Formula	Space group	System	Method	Remark	Isotropic ¹⁷⁷Hf hyperfine coupling a [MHz]	Axial ¹⁷⁷Hf hyperfine coupling b (A∥ = a + 2b) [MHz]
monoclinic HfO2	P21/c	C on O's site next to W on Hf's site, charge -2, spin 1, on the O site with 4 Hf at a mean 2.20 Å, about C1 symmetry, nucleus: Hf with 7 O at 2.03 to 2.27 Å, 3.92 Å from the atom with the most spin	hybrid DFT (HSE06)	hardly checked against measurements for such a metal; the isotropic part lacks core polarization	6.59	-0.19